{"formula": "chalcopyrite silver gallium selenide", "case": "temperature: 300, doping: 20", "xc": "scattering in proportion to the density of states in r²SCAN with spin-orbit coupling", "Seebeck coefficient at 300 K and a hole concentration of 10²⁰ cm⁻³ (scattering rate proportional to the DOS) [μV K⁻¹]": 33}